1. InGa4P5 [I-4m2], on the lattice of InGa4As5: PBEsol computed band gap 0.55 eV
2. ZrHfS4 [Pmmn, no. 59]: HSE06@PBE computed band gap 1.67 eV